DFT results

We ran PBEsol on Ta₂NiAs (P2₁/m) (+2% biaxial strain parallel to (100), zero out-of-plane strain) and found that its computed bandgap energy is 0.0 eV.